Computed values

| crystal | symmetry | system | theory | remark | result |
|---|---|---|---|---|---|
| ferroelectric orthorhombic HfO₂ | - | C–Si defect pair (C(O)–Si(Hf)), charge state +4, 4-fold coordinated O site, C1 symmetry | HSE06 at r²SCAN's lattice | - | mean distance from C to 2 O neighbours (for the defect's C) 1.271 Å; mean distance from Si to 2 O neighbours (for the defect's Si) 1.661 Å |
| Q³ α-cristobalite SiO₂(101) surface (4.9 SiOH nm⁻²) | - | band of the antisymmetric Hf-N stretch of N bonded to two C and Hf (mixed with the rock of CH3 bonded to N; symmetric N-C stretch of CH3 bonded to N; one mode per cell) at the reacting site after the step O-H* + HfCp(NMe2)3 → O-Hf(NMe2)3* + CpH, simulation cell of 1.6 nm² | r²SCAN+rVV10 | such values missed their lab check in r2SCAN+rVV10; the product may have lower forms | harmonic wavenumber 529 cm-1; harmonic wavenumber with D in place of H 468 cm-1 |
| [Fe(C₂H₃O₂)₃(H₂O)₃] (solvent: water) | - | octahedral, sextet, ligand bound by 3 carboxyl O; ligand, in any protonation state: acetate | ωB97M-V/SMD//B3LYP-D4 with no outer waters | - | HOMO energy -10.458 eV; LUMO energy (may be a diffuse state) -1.307 eV; continuum solvation energy -91.0 kJ/mol; dipole moment 2.94 D |
| Ge(001)-(2×1) with no spectator adsorbates around the reaction site | - | reaction SnH2* → SnH* + H* (decomposition of an adsorbed fragment; the group's H moves to a surface Ge atom that is two bonds from its site) bridging the two atoms of one dimer (Ge and Ge), surface supercell of 2.56 nm² | HSE06-D3(BJ)//r²SCAN+rVV10 | not checked against measurements | reaction energy -1.02 eV |
| GaMe3 adsorbed on hydroxylated α-Al2O3(1-102), with 4.1 terminal OH and 4.1 bridging OH per nm² | - | associative (non-dissociative) adsorption at 0.82 nm⁻² | HSE06-D3//r²SCAN+rVV10 | not checked against measurements | adsorption energy (negative if bound) -1.38 eV |
| C | Fd3̄m | F interstitial defect, q = -1, n_def = 1 × 10²⁰ cm⁻³, no scattering by free carriers | HSE06 (partly with r²SCAN force constants) + T-matrix and Boltzmann transport | the same calculation in r2SCAN missed its lab check on dopants that give free carriers; from a small supercell, whose images affect the defect strongly; rough, as an atom is too loosely held to be harmonic | mean phonon-defect scattering rate (4 THz) 2.1 ns⁻¹; mean phonon-defect scattering rate (6 THz) 0.95 ns⁻¹; mean phonon-defect scattering rate (8 THz) 2.2 ns⁻¹; mean phonon-defect scattering rate (12 THz) 12 ns⁻¹; mean phonon-defect scattering rate (16 THz) 77 ns⁻¹; mean phonon-defect scattering rate (24 THz) 110 ns⁻¹ |
| Mo_1 on clean GaAs(110) | - | including reactive configurations with the surface | DFT (PBEsol) | the same calculation in r2SCAN+rVV10 missed its lab check; may include a change of the surface itself; an atom lies within the surface; it reacts with the surface, and a lower structure may well be missing | binding energy against the free atom (positive if bound) 4.51 eV |
| amorphous In-Zn oxide (In:Zn = 2:1) | - | O atom (of a hydroxyl; neighbours In at 2.11 Å (which has 5 O), In at 2.28 Å (6 O); H at 0.994 Å; 0.99 Å from the defect) at interstitial H (charge +1; as a hydroxyl; nearest metals Zn at 2.5 Å, In at 2.6 Å, In at 2.6 Å, Zn at 2.7 Å and In at 2.8 Å) | r2SCAN meta-GGA | not checked against measurements; a learned potential made the glass; without the cell's charged background, about 0.2 eV higher per unit of positive charge; with the core hole its sign may differ | initial-state O 1s binding-energy shift (relative to its element's mean in the defect-free film) 0.49 eV; initial-state O 1s binding-energy shift (relative to the same atom without the defect) 1.07 eV |
| S diffusion along the coincidence interface between Cu (111) and the O-terminated (0001) face of α-quartz SiO₂ | - | 4:1 coincidence cell, rotation angle 0°, SiO₂ strained by 2.8% and 2.8% | RPBE | the same calculation in r2SCAN missed its lab check; an idealized interface | segregation energy from its most stable site in bulk Cu (negative if bound) -0.99 eV |
| freestanding Hf₀.₅Zr₀.₅O₂ membrane with (011) faces and 8 cation layers, derived from the polar oIII polymorph (Pca2_1) | - | polarization along c, alternating Hf and Zr planes, 3 O replaced by NH per 37 Å² cell on each surface | HSE06 on r²SCAN+rVV10 geometries | not checked against measurements; it may have no barrier to the lower form; sensitive to the arrangement of H; only metastable; the k-mesh can miss a band edge | electron affinity (from the bulk band edge, polarization's positive face) -0.10 eV; electron affinity (from the bulk band edge, polarization's negative face) 0.59 eV |
| the reaction CH3CH2I* → CH2CH2I* + H* on Mo(110) precovered with 2.3 (EtCp) per nm² | - | 1.75 nm² cell | harmonic transition-state theory on RPBE//rev-vdW-DF2 | the path may rise further; any barrier to entering the layer is left out; only an estimate, as no saddle converged; may be too fast, as any rise to the separated fragments isn't counted; a reactant or product has no intact minimum; further bonds break past the saddle | log10 of the reaction probability per collision from the gas (300 °C, if the layer doesn't block it) -13.7 |
| wurtzite ZnO(101̄0) bearing 11.9 F per nm² after fluorination | - | surface F atom (bonded to Zr of the adsorbate; 0.1 Å below the adsorbate-free surface's top heavy atom; one of 2 alike) beside reacted ZrCl4 (split into Cl3F2Zr (with F2 from the slab, on O and Zn) and Cl (on Zn)), at a coverage of 0.75/nm² | r²SCAN on r²SCAN+rVV10 geometries | the surface is metastable, as it has a lower form; other products may be lower | Bader charge of F (ground state) -0.71 e; Bader charge of F (with the core hole, counting its charge) 0.00 e; range of the initial-state F 1s shifts over the like atoms (highest less lowest) 0.35 eV |
| the aqueous equilibrium [Bi(CH3N5)(OH)(H2O)4]²⁺ ⇌ [Bi(CH3N5)(OH)2(H2O)3]⁺ + H⁺ | - | ligand, in any protonation state: 5-aminotetrazolate | PBE0-D3(BJ)/SMD//B3LYP-D4 with 12 explicit outer waters | the same calculation in ωB97M-V/SMD missed its lab check; the method's mean absolute error on like measurements is 2.2 log units | pKa at 25 °C -1.2 |
| an α-In2Se3-type monolayer of Ga2Se2Te (Se-Ga-Se-Ga-Te from the bottom) | - | the polar form is the one with its fourfold metal below, uniform polarization reversal at fixed lattice, starting with the fourfold metal below and sixfold above, s is the path length over all atoms | r²SCAN+rVV10 | not checked against measurements; the gap closes away from the polar form, so it's sensitive to the k-mesh | energy relative to the start at s = 0.39 Å 1.1 meV per 5-atom cell; energy relative to the start at s = 0.73 Å -0.20 meV per 5-atom cell; energy relative to the start at s = 1.08 Å -4.2 meV per 5-atom cell; energy relative to the start at s = 1.44 Å -12.6 meV per 5-atom cell; energy relative to the start at s = 1.8 Å -20.2 meV per 5-atom cell; energy relative to the start at s = 2.21 Å -18.2 meV per 5-atom cell |
| F-covered W(100) at a coverage of 15.0 F atoms/nm², starting from the clean surface | - | removal of one surface atom as WF4(g), cell area 0.80 nm² | rev-vdW-DF2//r²SCAN+rVV10 | not checked against measurements; an upper bound; r2SCAN+rVV10's magnetism here may be an artefact | removal energy (at the easiest site found, with any ligands taken from the surface) 5.13 eV |
| Ag | Fm3̄m | Rh diffusing by the vacancy mechanism, substitutional on the Ag site, paired with V_Ag | RPBE on r²SCAN geometries | the same calculation in r2SCAN missed its lab check on differences between solutes | activation energy of diffusion with equilibrium vacancies 1.84 eV; activation energy of diffusion at a fixed vacancy concentration 1.21 eV |